Computed values

SCAN gives N2NbRu [P4/mmm, #123] (at a pressure of 12 GPa) a volume of 10.1 Å³ per atom. HSE predicts that an atomically thin sheet of SSeSnZn (in-plane uniaxial ε = +2%, ⊥ shortest lattice translation, other dimensions kept constant) has a calculated smallest direct gap of 1.339 eV.